Computed values

AlTe (R-3m) (+1.5% biaxial strain in the (0001) plane, other dimensions held) was studied in mTASK, where its computed Eg^dir equals 3.111 eV.
Within GGA-PBEsol, rhombohedral CdGeN2 (R-3m) is found to have a density of electronic states g(E) within roughly 0.2 eV on either side of the Fermi level of 0.176 states/eV per atom, an average band velocity magnitude at EF of 2.657 10⁵ m/s, a second-order elastic constant C11 of 97.32 GPa, a second-order elastic constant C12 of 51.07 GPa, a second-order elastic constant C13 of 69.77 GPa and a second-order elastic constant C33 of 243.2 GPa.
AsP3 (P-3m1) was studied in r²SCAN+D3(BJ), where its computed energy band gap equals 0.00 eV.
tetragonal ZnMgTi2Sc4N2 (I4/mmm) was studied in PET-OMat-S (machine-learned potential), where its Debye temperature (elastic) equals 563.6 K.
tetragonal Co2CaGe2 (I4/mmm) was studied in r²SCAN, where its lowest Γ-point phonon frequency excluding acoustic modes (imaginary reported as negative) equals 153.0 1/cm.
Within HSE, triclinic BiIn3Sb4O12 (P1) is found to have a computed energy band gap of 3.23 eV.
rhombohedral Sn3Ge2SiN8 (R3m) was studied in GGA-PBEsol, where its second-order elastic constant C13 equals 98.92 GPa, its second-order elastic constant C33 equals 451.0 GPa, its second-order elastic constant C44 equals 125.0 GPa, its polycrystalline Poisson's ratio ν (Hill average) equals 0.230, its Vickers hardness predicted by an empirical model equals 20.94 GPa and its vL (polycrystal) equals 7.642 km s⁻¹.
Within r²SCAN, orthorhombic ZrZnO3 (Pnma) is found to have an orientationally averaged effective hole mass (harmonic average) of 1.033 mₑ.
zinc-blende BeO (under 4 GPa pressure) was studied in HSE06+BSE, where its binding energy Eb of the lowest-energy direct exciton equals 0.638 eV, its lowest bright exciton energy equals 9.032 eV and its RI at 589 nm (incl. excitons) equals 1.818. As measured, BeO (P63mc) at ambient pressure has a refractive index of 1.73. As measured, BeO (wurtzite, P63mc) at ambient pressure has an exciton binding energy of 175 meV.
Within PBEsol+SOC, YMnFeSi2 (I-4m2) is found to have a density of electronic states g(E) within roughly 0.4 eV on either side of the Fermi level of 0.650 states/eV per atom, a largest local magnetic moment (spin contribution) of 2.107 Bohr magnetons and a largest orbital moment magnitude on any atom of 0.035 Bohr magnetons.
Within OFR2, tetragonal ZnCuZr4 (P4/mmm) is found to have a density of electronic states g(E) within roughly 0.2 eV on either side of the Fermi level of 0.870 states/eV per atom.
Within PET-OMat-S (machine-learned potential), TlAlNAs (R3m) is found to have a second-order elastic constant C44 of 8.38 GPa, a polycrystalline Poisson's ratio ν (Hill average) of 0.384, a vL (polycrystal) of 3.454 km s⁻¹, a shear sound speed (polycrystalline) of 1.500 km s⁻¹ and a Debye temperature (elastic) of 187.8 K.
Within HSE, tetragonal CaSrCs2I2Br4 (I4/mmm) is found to have a computed Eg^dir of 5.115 eV.
Within r²SCAN, cubic NiMnTaTi (F-43m) (+1% equibiaxial strain in (001)) is found to have a D_calc of 10.30 g/cm³, a ⟨dNN⟩ of 2.618 angstrom, a shortest center-to-vertex distance in the Ti coordination polyhedron of 2.618 angstrom, a largest Ti–ligand distance in the first coordination shell of 2.618 angstrom and a (001) out-of-plane strain of -1.126 %.
monoclinic GaIn3Y4Se2 (Pm) (uniaxially strained by +2.4% along [010]) was studied in r²SCAN+SOC, where its cell volume per atom equals 25.3 Å³ per atom.
Within r²SCAN, hexagonal Sb2Te (P-3m1) (+1.6% strain along [1-100], no Poisson relaxation) is found to have a computed energy band gap of 0.00 eV.